{"formula": "molybdite (MoO3)", "case": "two-dimensional crystal, 1 layer", "measured": "MoO3 (Pnma): electron affinity = 6.4 eV", "xc": "HSE06@PBE", "electron affinity [eV]": 6.33}
{"formula": "(11-20) L11 NiCu surface", "case": "3.7 Å film", "xc": "EAM (force field)", "surface formation energy [J m-2]": 1.90}
{"formula": "W2MoReSe8", "case": "two-dimensional crystal", "xc": "MACE-MPA-0 (machine-learned potential)", "formation energy per atom [eV atom⁻¹]": -0.52}
{"formula": "Au2PbP2", "sg": "Cmcm", "xc": "PET-MAD-S 1.6 (machine-learned potential)", "formation energy per atom [eV atom⁻¹]": -0.17}